Simulation summary

Task: estimate the HSE06 ΔSCF on r2SCAN+rVV10 geometries result for a surface Ga atom (bonded to 5 O; 1.7 Å below the adsorbate-free surface's top heavy atom) beside reacted GaMe3 (split into C2H6Ga (on O) and CH3 (on Ga)) on bare β-Ga2O3 (010) surface (at a coverage of 0.73/nm²) (remark: its lab check passed, but had no case like this; the surface is metastable, as it has a lower form; its calibration, in a metal, may not carry over; other products may be lower).
Answer: Ga 2p3/2 binding energy (referenced to the vacuum level of the adsorbate-free surface, calibrated to one measured line) 1123.59 eV

Q: What does HSE06 ΔSCF on r2SCAN+rVV10 geometries give for a surface Ga atom (bonded to 3 N, and to F of the adsorbate; 0.1 Å below the adsorbate-free surface's top heavy atom; Ga-N 1.89 to 1.99 Å, Ga-adsorbate F 1.92 Å) beside intact adsorbed WF6 on bare GaN(10-10) (coverage 1.01 per nm²) (remark: its lab check passed, but had no case like this; partly dissociated, with a bond stretched by over 18%; its calibration, in a metal, may not carry over)?
A: The Ga 2p3/2 binding energy (referenced to the vacuum level of the adsorbate-free surface, calibrated to one measured line) is 1122.84 eV.

Task: estimate the PBEsol ΔSCF on r2SCAN+rVV10 geometries result for a surface Ga atom (bonded to 3 As, and to Cl of the adsorbate; 0.2 Å below the adsorbate-free surface's top heavy atom) beside reacted Cl2 (split into Cl (on As) and Cl (on Ga)) on clean GaAs(110) slab (at a coverage of 0.74/nm²) (remark: its lab check passed, but had no case like this; its calibration, in a metal, may not carry over; other products may be lower).
Answer: Ga 2p3/2 binding energy (referenced to the vacuum level of the adsorbate-free surface, calibrated to one measured line) 1121.79 eV

Q: What does PBEsol ΔSCF on r2SCAN+rVV10 geometries give for a surface Ga atom (bonded to 4 O, and to F of the adsorbate; 1.1 Å below the adsorbate-free surface's top heavy atom) beside the adsorbed product of the step O-H* + O-MoF5* → (O)2MoF4* + HF (earlier: MoF6 binds at O-H and loses F as HF) on InGaZnO4 (amorphous, 6.9 surface OH per nm²) (at a coverage of 0.86/nm²) (remark: its lab check passed, but had no case like this; one small patch, and a learned potential made the glass; the surface is metastable, as it has a lower form; its calibration, in a metal, may not carry over; the product may have lower forms)?
A: The Ga 2p3/2 binding energy (referenced to the vacuum level of the adsorbate-free surface, calibrated to one measured line) is 1122.29 eV.